Simulation summary

| Crystal | Symmetry | System | Method | Remark | Result |
|---|---|---|---|---|---|
| tetragonal NaBaTa2O6 | P4/mmm, #123 | - | PBEsol | - | volume 12.9 Å³/atom |
| tetragonal CsZn4P3 | P4/mmm, #123 | -1.2% uniaxial strain along [001] | r2SCAN | - | mean transverse strain 0.198 % |
| trigonal NiIr2 | P-3m1, #164 | - | PBEsol | without LO-TO splitting | top optical phonon 267 cm-1 |
| trigonal Hf2TiTe6 | P-3m1, #164 | +2% biaxial strain in the (0001) plane, other dimensions held | rVV10 | without LO-TO splitting | top optical phonon 217 cm-1 |
| monoclinic AlAsO4 | P2_1, #4 | - | MACE-MPA-0 (machine-learned potential) | - | lowest optical phonon at the zone centre (negative if imaginary) -30.94 cm⁻¹ |
| trigonal BaSr2ZrAl2O9 | P-3m1, #164 | - | HSE06 | - | volume 12.2 Å³/atom |
| Hf3BN2 | Immm | - | PBEsol | - | volume 12.1 Å³/atom |
| tetragonal Al3P2As | I-4m2, #119 | - | PET-OMat-S (machine-learned potential) | - | shear modulus (Hill average) 44.28 GPa; Young's modulus (Hill average) 111.5 GPa; elastic constant C11 145.0 GPa; elastic constant C12 30.30 GPa; elastic constant C13 56.73 GPa; elastic constant C33 116.7 GPa |